Simulation summary

| Compound | Space group | Method | Effective mass of the hole polaron [m0] |
|---|---|---|---|
| Ca3MgTe4 | Cmmm | r2SCAN+rVV10 and r2SCAN | 0.76 |
| OZn | R3m | r²SCAN | 2.9 |